Calculated properties

amorphous InGaZnO4, O atom (bonded to 3 Ga and 1 Zn; 2.63 Å from the defect) at interstitial H (charge -1; as a hydroxyl; nearest metals Ga at 2.3 Å, Ga at 2.4 Å, Zn at 2.4 Å, In at 2.6 Å and Zn at 2.7 Å)
functional: LAK on r2SCAN geometries
remark: such values missed their lab check; a learned potential made the glass; it may ionize in a larger cell; metals trap two of the electrons, and in HSE06 such forms are almost never as stable as charge +1; includes a lasting rearrangement of the glass
C_Q (e²qQ/h) of ¹⁷O: 3.71 MHz